DFT results

Na₅I₄Cl in Cmc2₁ | PBE | formation energy -1.37 eV per atom
FeNiF₆ in P4/m | r²SCAN linear response, mean field | mean-field Néel temperature by linear response 752 K